Computed values

According to DFT (r2SCAN), Ba4SrIn5Sn (No. 187) has an optical reflectivity R at 450 nm of 50 %, an optical reflectivity R at 550 nm of 53 %, an optical reflectivity R at 633 nm of 56 % and an optical reflectivity R at 650 nm of 56 %.
At the DFT (r2SCAN) level, Sc5RhZn4 (No. 123) shows an optical reflectivity R at 450 nm of 43 %, an optical reflectivity R at 550 nm of 46 %, an optical reflectivity R at 633 nm of 49 % and an optical reflectivity R at 650 nm of 50 %.
According to DFT (r2SCAN), CuSb2S4 (No. 227) has an optical reflectivity R at 450 nm of 47 %, an optical reflectivity R at 550 nm of 42 %, an optical reflectivity R at 633 nm of 37 % and an optical reflectivity R at 650 nm of 36 %.
At the DFT (r2SCAN) level, Rh5Zn4Al (No. 123) shows an optical reflectivity R at 450 nm of 50 %, an optical reflectivity R at 550 nm of 48 %, an optical reflectivity R at 633 nm of 47 % and an optical reflectivity R at 650 nm of 48 %.
At the DFT (r2SCAN) level, Ta2V3B6 (Cmmm) shows an optical reflectivity R at 450 nm of 48 %, an optical reflectivity R at 550 nm of 51 %, an optical reflectivity R at 633 nm of 54 % and an optical reflectivity R at 650 nm of 55 %.
According to DFT (r2SCAN), Sr2Ca6IrAu (No. 225) has an optical reflectivity R at 450 nm of 56 %, an optical reflectivity R at 550 nm of 47 %, an optical reflectivity R at 633 nm of 58 % and an optical reflectivity R at 650 nm of 59 %.
According to DFT (r2SCAN), La2Cu4InSn3 (No. 115) has an optical reflectivity R at 450 nm of 47 %, an optical reflectivity R at 550 nm of 51 %, an optical reflectivity R at 633 nm of 52 % and an optical reflectivity R at 650 nm of 51 %.
At the DFT (r2SCAN) level, MnCoB2 (No. 38) shows an optical reflectivity R at 450 nm of 48 %, an optical reflectivity R at 550 nm of 51 %, an optical reflectivity R at 633 nm of 53 % and an optical reflectivity R at 650 nm of 53 %.
According to DFT (r2SCAN), Sr3Pt2Ga4 (No. 12) has an optical reflectivity R at 450 nm of 48 %, an optical reflectivity R at 550 nm of 55 %, an optical reflectivity R at 633 nm of 53 % and an optical reflectivity R at 650 nm of 53 %.
According to DFT (r2SCAN), PaFe3B (No. 221) has an optical reflectivity R at 450 nm of 55 %, an optical reflectivity R at 550 nm of 51 %, an optical reflectivity R at 633 nm of 52 % and an optical reflectivity R at 650 nm of 53 %.
At the DFT (r2SCAN) level, Y2Ag3MgSe6 (No. 12) shows an optical reflectivity R at 450 nm of 29 %, an optical reflectivity R at 550 nm of 22 %, an optical reflectivity R at 633 nm of 18 % and an optical reflectivity R at 650 nm of 17 %.
At the r2SCAN+rVV10 level, Sr2IrGa (No. 160) shows an optical reflectivity R at 450 nm of 51 %, an optical reflectivity R at 550 nm of 47 %, an optical reflectivity R at 633 nm of 41 % and an optical reflectivity R at 650 nm of 42 %.
At the DFT (r2SCAN) level, RhPt2Ge4 (No. 12) shows an optical reflectivity R at 450 nm of 47 %, an optical reflectivity R at 550 nm of 54 %, an optical reflectivity R at 633 nm of 56 % and an optical reflectivity R at 650 nm of 56 %.
At the r2SCAN+rVV10 level, SrPtAuBi2 (No. 11) shows an optical reflectivity R at 450 nm of 47 %, an optical reflectivity R at 550 nm of 51 %, an optical reflectivity R at 633 nm of 50 % and an optical reflectivity R at 650 nm of 49 %.
According to DFT (r2SCAN), UCo4Sn (F-43m) has an optical reflectivity R at 450 nm of 54 %, an optical reflectivity R at 550 nm of 56 %, an optical reflectivity R at 633 nm of 62 % and an optical reflectivity R at 650 nm of 63 %.
According to DFT (r2SCAN), Y6BiP3Se2 (No. 12) has an optical reflectivity R at 450 nm of 31 %, an optical reflectivity R at 550 nm of 27 %, an optical reflectivity R at 633 nm of 26 % and an optical reflectivity R at 650 nm of 26 %.
At the DFT (r2SCAN) level, Sc2Ni9Al (P4/mmm) shows an optical reflectivity R at 450 nm of 57 %, an optical reflectivity R at 550 nm of 62 %, an optical reflectivity R at 633 nm of 65 % and an optical reflectivity R at 650 nm of 64 %.
According to DFT (r2SCAN), Y2Rh3PtGe4 (No. 115) has an optical reflectivity R at 450 nm of 42 %, an optical reflectivity R at 550 nm of 47 %, an optical reflectivity R at 633 nm of 55 % and an optical reflectivity R at 650 nm of 56 %.
According to DFT (r2SCAN), La3Rh4Sn4 (Immm) has an optical reflectivity R at 450 nm of 50 %, an optical reflectivity R at 550 nm of 50 %, an optical reflectivity R at 633 nm of 52 % and an optical reflectivity R at 650 nm of 53 %.
According to DFT (r2SCAN), Sr2InGa4Al3 (P-4m2) has an optical reflectivity R at 450 nm of 64 %, an optical reflectivity R at 550 nm of 58 %, an optical reflectivity R at 633 nm of 59 % and an optical reflectivity R at 650 nm of 58 %.
At the DFT (r2SCAN) level, Ca6Ag5Zn (Cmmm) shows an optical reflectivity R at 450 nm of 47 %, an optical reflectivity R at 550 nm of 60 %, an optical reflectivity R at 633 nm of 62 % and an optical reflectivity R at 650 nm of 61 %.
At the DFT (r2SCAN) level, MgIn (No. 12) shows an optical reflectivity R at 450 nm of 87 %, an optical reflectivity R at 550 nm of 86 %, an optical reflectivity R at 633 nm of 84 % and an optical reflectivity R at 650 nm of 84 %.
According to DFT (r2SCAN), Pd5InSi (No. 123) has an optical reflectivity R at 450 nm of 58 %, an optical reflectivity R at 550 nm of 63 %, an optical reflectivity R at 633 nm of 64 % and an optical reflectivity R at 650 nm of 63 %.
At the DFT (r2SCAN) level, ZrMnSi (No. 189) shows an optical reflectivity R at 450 nm of 44 %, an optical reflectivity R at 550 nm of 53 %, an optical reflectivity R at 633 nm of 54 % and an optical reflectivity R at 650 nm of 54 %.